| Formula | Case | Functional | Remark | 298 K reaction enthalpy [eV] |
|---|---|---|---|---|
| reaction Ru(tmm)(CO)3(g) + HCHO(g) → Ru(s) + CH3CCH(g) + 1/2 C2H2(g) + 4 CO(g) + 3/2 H2(g) | tmm: trimethylenemethane | ωB97M(2) with measured sublimation enthalpies | the same calculation in ωB97M-V missed its lab check | 4.18 |